* clean Ru(0001), surface Ru atom (bonded to 9 Ru, and to S of the adsorbate; 0.1 Å above the adsorbate-free surface's top heavy atom; one of 2 alike) beside intact adsorbed EtSH, 0.99 nm⁻² coverage: PBEsol ΔSCF on r2SCAN+rVV10 geometries (remark: its lab check passed, but had no case like this; at best metastable, as a reacted form is lower) EB(Ru 3d5/2) (EF = 0, calibrated to one experimental line) 279.77 eV, Ru 3d5/2 binding energy shift relative to the substrate peak -0.22 eV